{"formula": "cubic BAs", "case": "Si_B–C_As, charge state 0, C_3v symmetry", "xc": "RPBE at r2SCAN's lattice", "mean bond length d_C–B from the defect C to its 3 nearest B atoms (64-atom host supercell, 1×1×1 k-mesh) [Å]": 1.709, "length of the Si–C bond at the defect center in a supercell of 64 lattice sites with single-k-point sampling [Å]": 1.910}